Q: What does HSE12s give for PdPt3Fe4 [P-1]?
A: The net moment is 1.9 μB per atom.

Q: What does BLYP give for the (100) facet of Ir8Ta [I4/mmm] (d_slab = 8.2 Å)?
A: The calculated band gap is 0.0 eV.

Q: What does PBEsol give for Y2GeMoO8 [I-4] (remark: doubtful: the cell is unstable against strain in DFT)?
A: The elastic constant C11 is 256.1 GPa, the elastic constant C12 is 138.3 GPa, the elastic constant C13 is 91.35 GPa, the elastic constant C33 is 227.8 GPa and the elastic constant C44 is 21.92 GPa.

Q: What does r2SCAN give for the (11-20) facet of InZnAuBa [R3m] (d_slab = 6.8 Å)?
A: The mean distance to the nearest neighbour is 2.835 Å, the distance between the film's outermost nuclei is 5.230 Å and the shortest distance between two atoms is 2.578 Å.